cubic SnCoGe (110) (space group F4̄3m), film thickness 14.5 Å / r²SCAN / mean nearest-neighbor separation 2.514 Å / extent of the slab's atomic coordinates along the surface normal 12.87 Å / shortest nearest-neighbor distance 2.397 Å
roterbärite (CuPdBiSe₃), (010) surface plane, film thickness 4.0 Å / r²SCAN / mean nearest-neighbor separation 2.433 Å / extent of the slab's atomic coordinates along the surface normal 2.676 Å / shortest nearest-neighbor distance 2.342 Å
monoclinic TaSnS₄ (space group P2₁/m), 2D sheet, thickness of 2 layers / r²SCAN+D3(BJ) / mean nearest-neighbor separation 2.498 Å / z_max − z_min of the atomic positions 9.002 Å / average interlayer spacing 5.887 Å
orthorhombic Na₄LiI₅ (100) (space group Immm), film thickness 4.4 Å / HSE06 / mean nearest-neighbor separation 2.907 Å / extent of the slab's atomic coordinates along the surface normal 2.566 Å / shortest nearest-neighbor distance 2.678 Å
TiPd, film with its surfaces parallel to the (010) planes, around 11 Å in thickness, indices relative to the ordered structure's axes, outermost Pd exchanged for Pt / PBEsol / mean nearest-neighbor separation 2.638 Å / z_max − z_min of the atomic positions 9.105 Å / substituent–host NN distance in the slab 2.577 Å
K2PdS2 (space group Cmc21), (010) surface, 22.9 Å film / HSE06 / mean nearest-neighbor separation 2.664 Å / extent of the slab's atomic coordinates along the surface normal 21.97 Å / shortest nearest-neighbor distance 2.360 Å
tetragonal V₃B₂ (101) (space group P4/mbm), film thickness 5.3 Å / r²SCAN / mean nearest-neighbor separation 2.021 Å / extent of the slab's atomic coordinates along the surface normal 4.593 Å / shortest nearest-neighbor distance 1.731 Å
Ge2STe (space group Pmc21), sheet, 4 layers / r²SCAN+rVV10 / mean nearest-neighbor separation 2.498 Å / z_max − z_min of the atomic positions 19.49 Å / average interlayer spacing 5.597 Å
tetragonal UCuSb₂ (100) (space group P4/nmm), film thickness 4.3 Å / PBEsol / mean nearest-neighbor separation 2.707 Å / extent of the slab's atomic coordinates along the surface normal 3.005 Å / shortest nearest-neighbor distance 2.588 Å
triclinic Sn₃Se₂S₄ (space group P1̄), 2D sheet, layer count 1 / r²SCAN+D3(BJ) / mean nearest-neighbor separation 2.595 Å / z_max − z_min of the atomic positions 3.220 Å / a-axis lattice constant 6.426 Å / b lattice parameter 11.13 Å
tetragonal CrN (100) (space group I4/m), film thickness 11.2 Å / PBEsol / mean nearest-neighbor separation 1.805 Å / extent of the slab's atomic coordinates along the surface normal 9.671 Å / shortest nearest-neighbor distance 1.787 Å
trigonal NaFeO₆I (112̄0) (space group P312), film thickness 7.5 Å / r²SCAN / mean nearest-neighbor separation 1.860 Å / extent of the slab's atomic coordinates along the surface normal 7.920 Å / shortest nearest-neighbor distance 1.612 Å
monoclinic GaAlB₂P₄ (010) (space group Cm), film thickness 5.2 Å / r²SCAN / mean nearest-neighbor separation 2.050 Å / extent of the slab's atomic coordinates along the surface normal 4.073 Å / shortest nearest-neighbor distance 1.918 Å
Hf2Ni2GaBi (space group I-42d), (010) surface, 8.5 Å film / r²SCAN / mean nearest-neighbor separation 2.491 Å / extent of the slab's atomic coordinates along the surface normal 7.156 Å / shortest nearest-neighbor distance 2.450 Å
tetragonal HfZrSn₂S₈ (100) (space group I4̄m2), film thickness 12.5 Å / HSE06 / mean nearest-neighbor separation 2.436 Å / extent of the slab's atomic coordinates along the surface normal 11.67 Å / shortest nearest-neighbor distance 2.375 Å
Mn2AsSb (space group P-6m2), (11-20) surface, 5.6 Å film / r²SCAN / mean nearest-neighbor separation 2.599 Å / extent of the slab's atomic coordinates along the surface normal 4.314 Å / shortest nearest-neighbor distance 2.535 Å
orthorhombic LaMn₂SiN (100) (space group Cmcm), film thickness 5.7 Å / PBEsol (remark: not the ground state) / mean nearest-neighbor separation 2.058 Å / extent of the slab's atomic coordinates along the surface normal 3.699 Å / shortest nearest-neighbor distance 1.767 Å
trigonal RbK₅P₂ (112̄0) (space group P3m1), film thickness 14.1 Å / HSE06 / mean nearest-neighbor separation 3.290 Å / extent of the slab's atomic coordinates along the surface normal 14.22 Å / shortest nearest-neighbor distance 3.140 Å
Sr2Ga2Ge (space group C2/m), (010) surface, 6.3 Å film / r²SCAN / mean nearest-neighbor separation 2.775 Å / extent of the slab's atomic coordinates along the surface normal 4.469 Å / shortest nearest-neighbor distance 2.420 Å
rhombohedral Mn₂Fe₅Co (112̄0) (space group R3m), film thickness 3.6 Å / PBEsol (remark: doubtful) / mean nearest-neighbor separation 2.327 Å / extent of the slab's atomic coordinates along the surface normal 2.773 Å / shortest nearest-neighbor distance 2.243 Å
rhombohedral MgHfSn₂ (101̄0) (space group R3̄m), film thickness 8.6 Å / r²SCAN / mean nearest-neighbor separation 2.920 Å / extent of the slab's atomic coordinates along the surface normal 7.622 Å / shortest nearest-neighbor distance 2.807 Å
cubic Sr₂AuSb (110) (space group Fm3̄m), film thickness 5.5 Å / HSE06 / mean nearest-neighbor separation 3.242 Å / extent of the slab's atomic coordinates along the surface normal 2.757 Å / shortest nearest-neighbor distance 3.196 Å
orthorhombic Rb₂AgNbSe₄ (100) (space group Fddd), film thickness 6.0 Å / PBEsol / mean nearest-neighbor separation 2.681 Å / extent of the slab's atomic coordinates along the surface normal 6.443 Å / shortest nearest-neighbor distance 2.343 Å
orthorhombic Co₂Pt₂Cu (010) (space group Imm2), film thickness 3.6 Å / r²SCAN / mean nearest-neighbor separation 2.426 Å / extent of the slab's atomic coordinates along the surface normal 3.005 Å / shortest nearest-neighbor distance 2.393 Å
tetragonal AgBO₂ (110) (space group I4̄2d), film thickness 8.2 Å / r²SCAN / mean nearest-neighbor separation 1.664 Å / extent of the slab's atomic coordinates along the surface normal 7.503 Å / shortest nearest-neighbor distance 1.340 Å
Ta3Nb2C5 (space group Immm), (010) surface, 8.9 Å film / r²SCAN / mean nearest-neighbor separation 2.131 Å / extent of the slab's atomic coordinates along the surface normal 6.803 Å / shortest nearest-neighbor distance 2.033 Å
orthorhombic TaNbAu₂ (010) (space group Cmm2), film thickness 8.4 Å / r²SCAN / mean nearest-neighbor separation 2.815 Å / extent of the slab's atomic coordinates along the surface normal 6.552 Å / shortest nearest-neighbor distance 2.767 Å
monoclinic RhClI₂ (space group C2/m), 2D sheet, layer count 1 / HSE06+D3 / mean nearest-neighbor separation 2.502 Å / z_max − z_min of the atomic positions 2.989 Å / a-axis lattice constant 6.678 Å / b lattice parameter 11.11 Å
monoclinic Y₈Ag₂Ga (100) (space group C2/m), film thickness 8.4 Å / r²SCAN / mean nearest-neighbor separation 2.934 Å / extent of the slab's atomic coordinates along the surface normal 6.424 Å / shortest nearest-neighbor distance 2.776 Å
tetragonal YCuBC (100) (space group P4/nmm), film thickness 8.9 Å / r²SCAN / mean nearest-neighbor separation 1.870 Å / extent of the slab's atomic coordinates along the surface normal 7.127 Å / shortest nearest-neighbor distance 1.408 Å
tetragonal SrCaTi₂O₆ (100) (space group I4̄2m), film thickness 5.4 Å / r²SCAN / mean nearest-neighbor separation 1.954 Å / extent of the slab's atomic coordinates along the surface normal 4.573 Å / shortest nearest-neighbor distance 1.773 Å
hexagonal Al₃PAs₂ (101̄0) (space group P6₃mc), film thickness 6.9 Å / HSE06 / mean nearest-neighbor separation 2.365 Å / extent of the slab's atomic coordinates along the surface normal 5.146 Å / shortest nearest-neighbor distance 2.257 Å